Calculated properties

Task: estimate the LAK with a full core hole on r²SCAN geometries result for an O atom (neighbours Ga at 1.78 Å (which has 3 O), Zn at 1.94 Å (4 O), Zn at 2.05 Å (4 O); 2.56 Å from the defect) at an O vacancy (charge +2; the missing O was bonded to 1 Ga and 2 Zn; nearest metals Zn at 2.1 Å, Zn at 2.1 Å, Ga at 2.5 Å, Zn at 2.9 Å and Zn at 3.3 Å) in amorphous Ga-Zn oxide (Ga:Zn = 1:2) (1 eV broadening, energy scale calibrated to ZnO's measured peak) (remark: such values missed their lab check; a learned potential made the glass; includes a lasting rearrangement of the glass).
Answer: O K-edge XANES onset energy at σ = 0.25 Mb 531.31 eV, center of mass of the O K-edge XAS spectrum between 528 and 548 eV 538.38 eV, energy of the 1st of 3 peaks in the oxygen K-edge X-ray absorption spectrum 532.8 eV, energy of the 2nd of 3 peaks in the O K-edge XANES 534.9 eV and oxygen K-edge NEXAFS peak position (3rd peak out of 3) 540.1 eV

Q: What does r²SCAN+rVV10 give for the reaction N-Si(SiCl3)Cl2* + NH2 → N-Si(SiCl3)Cl(NH2)* + Cl (ligand's substitution by a radical; following N-H* + Si2Cl6 → N-Si(SiCl3)Cl2* + HCl; the grafted Si is bonded to one NH of the surface; SiCl3 = trichlorosilyl) on β-Si3N4(0001) with 6.0 NH2 and 6.0 NH per nm² (1.50 nm² cell) (remark: not checked against measurements; a barrierless path may exist)?
A: The Ea from the initial state of the path is 0.41 eV and the ΔE‡ relative to separated reactants is 0.17 eV.

Q: What does DFT (r2SCAN) give for He at a vacancy trap on the Si sublattice of CoSi (P213, no. 198) (He coordination: 7 Co + 6 Si) (remark: not checked against measurements)?
A: The interstitial He–vacancy binding energy without zero-point correction (positive = attractive) is 4.00 eV and the binding energy Eb between the vacancy and the He interstitial (zero-point vibrations included, positive if binding is favourable) is 4.01 eV.

Task: estimate the PBEsol ΔSCF on r²SCAN+rVV10 geometries result for a W atom (in Cl3W; bonded to 3 Cl, and to 3 O of the surface) of the adsorbed product of the step O-H* + O-WCl4* → (O)2WCl3* + HCl (earlier: WCl5 binds at O-H and loses Cl as HCl) on surface-hydroxylated (0001) α-Al2O3 (areal density of bridging OH = 15.3 nm⁻²) (surface concentration Γ = 0.73 nm⁻²) (remark: not checked against measurements; the product may have lower forms; less sure, as electrons probably drifted into a level that the hole pulls down; about the mean of a spin-split line; less sure for a transition metal in a compound).
Answer: EB(W 4f7/2) − EB(W 4f7/2 of W bonded to 6 F in gas-phase WF6) -7.10 eV

Q: What does ωB97M-V/SMD//B3LYP-D4 give for B–N bond cleavage in B(NH2)(OH)–NHB(NH2)2 (cluster model of BN) by aqueous HF with H3O⁺ (associative mechanism, 3 additional explicit waters, preformed etchant complex at 1 mol/L) (remark: this method missed its lab check; probably overstates the barrier, as another protonated group would leave first; rough, as its top isn't a saddle)?
A: The common logarithm of the transition-state theory (TST) rate per bond per second with 1 molar pre-associated etchant at 25 °C is 1.0.

Q: What does DD-RSH-CAM give for a magnesium substitutional on aluminum in Al2SbAs (P-4m2, no. 115) (ordered alloy)?
A: The d_min(Mg–As), q = 0 is 2.56 Å and the off-center displacement of Mg (charge state 0) is 0.18 Å.

Q: What does r²SCAN+rVV10 give for 1L-HfOBr2 in the NbOI2-type phase (optimized from a polar starting geometry) (remark: this method missed its lab check; it has no polar well; another form is lower than the polar one)?
A: The polar displacement of the metal atoms along the metal–oxygen chains is 0.000 Å.

Task: estimate the hybrid DFT (HSE06) result for a Si vacancy with added 4 H near the interface of SiO2 on the polar faces of 4H-SiC (0.7 Å into the 4H-SiC from its (0001) silicon-face interface with SiO2 (interface 1)) (remark: one site in one model; the defect moves or rebonds away from this site; includes a wider rearrangement of the stack; not checked against measurements).
Answer: passivation energy (negative if exothermic) relative to molecular H2, for EF at the 4H-SiC mid-gap -5.79 eV

Task: estimate the DFT (r2SCAN) result for an In atom (bonded to 5 O; to 6 O without the defect; 2.25 Å from the defect) at an O vacancy (charge 0; the missing O was bonded to 1 In, 1 Ga and 1 Zn; nearest metals Ga at 1.7 Å, Zn at 1.7 Å, In at 2.2 Å, In at 3.0 Å and Zn at 3.3 Å) in amorphous phase of In-Ga-Zn-O with 2:1:3 cation stoichiometry (remark: not checked against measurements; a learned potential made the glass; with the core hole its sign may differ).
Answer: initial-state chemical shift of the In 1s binding energy from its mean in the defect-free film 0.49 eV and initial-state In 1s core-level binding energy shift relative to the same atom in the defect-free structure 0.43 eV

Q: What does DFT (r2SCAN) give for an O atom (bonded to 4 In; 3.16 Å from the defect) at an O vacancy (charge +2; the missing O was bonded to 3 In; nearest metals In at 2.3 Å, In at 2.4 Å, In at 2.8 Å, In at 3.6 Å and In at 3.6 Å) in amorphous phase of In-Ga-Zn-O with 4:1:1 cation stoichiometry (remark: not checked against measurements; a learned potential made the glass; includes a lasting rearrangement of the glass; without the cell's charged background, about 0.2 eV higher per unit of positive charge; with the core hole its sign may differ)?
A: The initial-state chemical shift of the O 1s binding energy from its mean in the defect-free film is -0.21 eV and the initial-state O 1s core-level binding energy shift relative to the same atom in the defect-free structure is 0.17 eV.

Q: What does RPBE on r²SCAN geometries give for a zinc substitutional on nitrogen in Nb4N3 (I4/mmm, no. 139) (most stable of the symmetry-inequivalent sites, chemical-potential limits from the pure elements or the onset of spontaneous vacancies, other compounds neglected) (remark: not checked against measurements)?
A: The Zn impurity formation energy in the Nb-rich limit, referenced to bulk Zn is 3.89 eV and the Zn impurity formation energy in the N-rich limit, referenced to bulk Zn is 5.71 eV.

Task: estimate the r²SCAN on HSE06 geometries result for a pair made of a substitutional selenium impurity and a substitutional platinum impurity in Si (charge 0, spin 1, about C3v symmetry, nucleus: Si with 3 Si at 2.34 to 2.36 Å and 1 Se at 2.42 Å, 3.92 Å from the atom with the most spin, mean of 3 alike) (remark: the ground state is unsure; sensitive to the k-mesh; rough, as it's sensitive to the k-mesh; the isotropic part lacks core polarization).
Answer: ²⁹Si isotropic hyperfine coupling constant -5.39 MHz and ²⁹Si anisotropic hyperfine parameter b (with A∥ = a + 2b) -0.85 MHz

Task: estimate the DFT (r2SCAN) result for Al diffusion along the Σ13 (31-40)[0001] symmetric tilt grain boundary in hcp Ru (remark: this method missed its lab check).
Answer: energy change on segregation from the lowest-energy site in bulk Ru (negative if energetically favourable) -0.74 eV

Q: What does rev-vdW-DF2 give for an ordered monolayer of the thiol C11H22S (R-SH → RS* + H*, R = undec-10-enyl, H* on a surface anion) on clean GaN(10-10) (molecules packed at 3.04 per nm², 1 to a cell) (remark: this kind of calculation missed its lab check)?
A: The z_max(molecules) − z_max(uncoated surface), excluding H atoms is 9.0 Å.

Task: estimate the r²SCAN with HSE06 band edges result for Si on Ga's site in Ga7AlAs8 (F-43m) (an ordered alloy, on the 4a site with 4 As neighbours at a mean 2.46 Å) (remark: this method missed its lab check).
Answer: maximum stable charge state 1 e and q_min (lowest stable charge state) 0.00 e

Task: estimate the DFT (PBEsol) result for chlorine diffusion along the Σ=13 (510)[001] symmetric tilt boundary of body-centred cubic Mo (remark: the same calculation in r2SCAN missed its lab check).
Answer: [001] diffusion activation energy, migration plus any defect formation 1.25 eV

Task: estimate the harmonic transition-state theory on RPBE//rev-vdW-DF2 result for the reaction SiH2Cl2* → SiH2Cl* + Cl* on Si-terminated IrSi(011) (axes b < a < c) precovered with 8.9 Cl per nm² (1.57 nm² surface supercell) (remark: the layer rearranges into a higher form than its reference, and a lower one may exist).
Answer: log10 of the site-normalized backward rate constant in s⁻¹ at unit coverages, 300 °C 9.2 and log10 of the reactive sticking probability at 300 °C, assuming no blocking by the layer -25.1

Task: estimate the HSE06 on r²SCAN geometries result for an O atom (bonded to 2 In and 2 Zn; 3.05 Å from the defect) at an O vacancy holding two H (charge +2; as one H on metal and a hydroxyl; the missing O was bonded to 1 In, 1 Ga and 2 Zn; nearest metals Zn at 2.0 Å, Zn at 2.0 Å, In at 2.2 Å, Ga at 2.4 Å and Zn at 3.4 Å) in amorphous phase of In-Ga-Zn-O with 1:1:2 cation stoichiometry (remark: such values missed their lab check; a learned potential made the glass).
Answer: C_Q(¹⁷O) -2.86 MHz

Q: What does DFT (r2SCAN) give for a pair made of phosphorus on the indium site and a carbon substitutional on phosphorus in InP (charge +1, C3v symmetry, local vibrational mode: the 7th highest of 8 found about its light atoms, in a phonon gap) (remark: its lab check passed, but had no case like this; further local modes may be missing)?
A: The ¹²C→¹³C isotope shift of the harmonic frequency for the defect's C atom is -0.6 1/cm.

Task: estimate the TASK result for H_i in the interfacial region of GeO2 on Ge(001) (bonded to 2 Ge (charge +1) or 1 Ge (charge -1), 7.7 Å into Ge from interface 2) (remark: one site in one model; shallow levels aren't counted; its depth differs with its charge).
Answer: q(EF = E_VBM), Ge 1 e and defect charge state with the Fermi level at the Ge conduction band edge -1 e

Task: estimate the ωB97M-V/C-PCM//B3LYP-D4 result for the aqueous oxidation of the Si-Si bond of SiH(SiH3)2-SiH3 (a cluster model of silicon) by H2O2 (4 further explicit waters, etchant at 1 mol/L, multistep oxidation) (remark: this method missed its lab check).
Answer: Gibbs free energy barrier at 25 °C (largest rise from the reactants or any preceding minimum) 144.7 kJ mol⁻¹ and log₁₀(k_TST/s⁻¹) per bond (25 °C, [etchant] = 1 M) -12.6

Q: What does optB86b-vdW on r²SCAN geometries give for interstitial molybdenum (Mo_i) diffusion in V2AlC (P63/mmc, no. 194) (remark: not checked against measurements)?
A: The migration energy in the (001) plane is 0.76 eV, the upper bound on the migration barrier for three-dimensional diffusion is 5.54 eV and the solution energy at the highest saddle point, relative to bulk Mo is 5.07 eV.

Task: estimate the r²SCAN+rVV10 on rev-vdW-DF2 geometries result for an ordered monolayer of the carboxylic acid C11H5F17O2 (R-COOH → RCOO* + ½ H2, R = 1H,1H,2H,2H-perfluorodecyl) on pristine Al(111) (molecules packed at 2.42 per nm², 1 to a cell) (remark: not checked against measurements; a thicker slab binds a little more weakly).
Answer: SAM formation energy per molecule vs the unfunctionalized surface and gas-phase precursor (negative if exothermic) -2.51 eV

Q: What does rev-vdW-DF2//r²SCAN+rVV10 give for N adsorbed on Ge(110):H, one H per top Ge atom (coverage 0.74 per nm², reacted: NH2 (with H2 from the surface, on Ge)) (remark: not checked against measurements; other products may be lower)?
A: The reactive adsorption energy relative to the gas-phase molecule (negative = exothermic) is -5.15 eV.